{"compound": "orthorhombic Sc₂BiTe", "space_group": "Pbcm", "method": "r2SCAN", "root-mean-square Fermi velocity [10⁵ m/s]": 4.24, "plasma frequency along a [eV]": 2.40, "plasma frequency along b [eV]": 2.55, "plasma frequency along c [eV]": 3.64}
{"compound": "tetragonal Ni₃Cu₄", "space_group": "I4/mmm", "method": "r2SCAN", "root-mean-square Fermi velocity [10⁵ m/s]": 5.17, "plasma frequency along a [eV]": 6.24, "plasma frequency along b [eV]": 6.24, "plasma frequency along c [eV]": 5.76}
{"compound": "monoclinic Mg₂Pt₂Ga", "space_group": "C2/c", "method": "r2SCAN", "root-mean-square Fermi velocity [10⁵ m/s]": 6.90, "plasma frequency along a [eV]": 3.25, "plasma frequency along b [eV]": 3.10, "plasma frequency along c [eV]": 5.29}
{"compound": "HfTa3C4", "space_group": "Pm-3m", "method": "r2SCAN", "root-mean-square Fermi velocity [10⁵ m/s]": 9.28, "plasma frequency along a [eV]": 7.35, "plasma frequency along b [eV]": 7.35, "plasma frequency along c [eV]": 7.35}
{"compound": "cubic Zr₃W₃N", "space_group": "Fd-3m", "method": "r2SCAN", "root-mean-square Fermi velocity [10⁵ m/s]": 2.31, "plasma frequency along a [eV]": 2.32, "plasma frequency along b [eV]": 2.32, "plasma frequency along c [eV]": 2.32}
{"compound": "orthorhombic LaFe₂Al₁₀", "space_group": "Cmcm", "method": "r2SCAN", "root-mean-square Fermi velocity [10⁵ m/s]": 2.29, "plasma frequency along a [eV]": 1.82, "plasma frequency along b [eV]": 2.42, "plasma frequency along c [eV]": 1.63}
{"compound": "orthorhombic La₄Ga₃Ge", "space_group": "Pmm2", "method": "r2SCAN", "root-mean-square Fermi velocity [10⁵ m/s]": 3.01, "plasma frequency along a [eV]": 3.16, "plasma frequency along b [eV]": 1.66, "plasma frequency along c [eV]": 1.57}
{"compound": "orthorhombic HfNiAu", "space_group": "Pnma", "method": "r2SCAN", "root-mean-square Fermi velocity [10⁵ m/s]": 4.03, "plasma frequency along a [eV]": 3.47, "plasma frequency along b [eV]": 4.42, "plasma frequency along c [eV]": 2.63}
{"compound": "monoclinic K₅Bi₂Sb₂", "space_group": "C2/m", "method": "r2SCAN", "root-mean-square Fermi velocity [10⁵ m/s]": 3.19, "plasma frequency along a [eV]": 0.50, "plasma frequency along b [eV]": 1.85, "plasma frequency along c [eV]": 0.70}
{"compound": "Sr3Rh2", "space_group": "Cmmm", "method": "r2SCAN", "root-mean-square Fermi velocity [10⁵ m/s]": 3.69, "plasma frequency along a [eV]": 3.02, "plasma frequency along b [eV]": 2.36, "plasma frequency along c [eV]": 2.40}
{"compound": "filled skutterudite BaOs₄Sb₁₂", "method": "r2SCAN", "root-mean-square Fermi velocity [10⁵ m/s]": 2.21, "plasma frequency along a [eV]": 1.92, "plasma frequency along b [eV]": 1.92, "plasma frequency along c [eV]": 1.92}
{"compound": "tetragonal Ti₃Ag₂", "space_group": "I4/mmm", "method": "r2SCAN", "root-mean-square Fermi velocity [10⁵ m/s]": 2.17, "plasma frequency along a [eV]": 2.47, "plasma frequency along b [eV]": 2.47, "plasma frequency along c [eV]": 1.90}
{"compound": "delta-Ni₂Al₃", "space_group": "P-3m1", "method": "r2SCAN", "root-mean-square Fermi velocity [10⁵ m/s]": 7.95, "plasma frequency along a [eV]": 5.75, "plasma frequency along b [eV]": 5.75, "plasma frequency along c [eV]": 4.46}
{"compound": "LiY4Mg3", "space_group": "R-3m", "method": "r2SCAN", "root-mean-square Fermi velocity [10⁵ m/s]": 2.86, "plasma frequency along a [eV]": 3.02, "plasma frequency along b [eV]": 3.02, "plasma frequency along c [eV]": 3.09}
{"compound": "hexagonal MgRhP", "space_group": "P-62m", "method": "r2SCAN", "root-mean-square Fermi velocity [10⁵ m/s]": 6.55, "plasma frequency along a [eV]": 1.61, "plasma frequency along b [eV]": 1.61, "plasma frequency along c [eV]": 7.09}
{"compound": "cubic Ti₂MoIr", "space_group": "Fm-3m", "method": "r2SCAN", "root-mean-square Fermi velocity [10⁵ m/s]": 4.16, "plasma frequency along a [eV]": 5.64, "plasma frequency along b [eV]": 5.64, "plasma frequency along c [eV]": 5.64}
{"compound": "hexagonal WRu₃", "space_group": "P6₃/mmc", "method": "r2SCAN", "root-mean-square Fermi velocity [10⁵ m/s]": 3.92, "plasma frequency along a [eV]": 4.73, "plasma frequency along b [eV]": 4.73, "plasma frequency along c [eV]": 6.41}
{"compound": "tetragonal YHf₄N₄", "space_group": "I4/m", "method": "r2SCAN", "root-mean-square Fermi velocity [10⁵ m/s]": 5.84, "plasma frequency along a [eV]": 3.99, "plasma frequency along b [eV]": 3.99, "plasma frequency along c [eV]": 4.70}
{"compound": "orthorhombic SrRh₃As₂", "space_group": "Imma", "method": "r2SCAN", "root-mean-square Fermi velocity [10⁵ m/s]": 2.72, "plasma frequency along a [eV]": 3.04, "plasma frequency along b [eV]": 2.41, "plasma frequency along c [eV]": 1.81}
{"compound": "hexagonal SrZnGe", "space_group": "P-6m2", "method": "r2SCAN", "root-mean-square Fermi velocity [10⁵ m/s]": 4.44, "plasma frequency along a [eV]": 3.05, "plasma frequency along b [eV]": 3.05, "plasma frequency along c [eV]": 1.85}
{"compound": "orthorhombic Ba₂Ni₃N₂", "space_group": "Aea2", "method": "r2SCAN", "root-mean-square Fermi velocity [10⁵ m/s]": 3.08, "plasma frequency along a [eV]": 1.22, "plasma frequency along b [eV]": 0.65, "plasma frequency along c [eV]": 3.43}
{"compound": "γ-MoNi₃", "method": "r2SCAN", "root-mean-square Fermi velocity [10⁵ m/s]": 2.94, "plasma frequency along a [eV]": 2.75, "plasma frequency along b [eV]": 5.69, "plasma frequency along c [eV]": 2.40}
{"compound": "cubic WSi", "space_group": "P2₁3", "method": "r2SCAN", "root-mean-square Fermi velocity [10⁵ m/s]": 4.25, "plasma frequency along a [eV]": 4.11, "plasma frequency along b [eV]": 4.11, "plasma frequency along c [eV]": 4.11}
{"compound": "WRh", "space_group": "Pmma", "method": "r2SCAN", "root-mean-square Fermi velocity [10⁵ m/s]": 6.04, "plasma frequency along a [eV]": 6.45, "plasma frequency along b [eV]": 7.40, "plasma frequency along c [eV]": 6.28}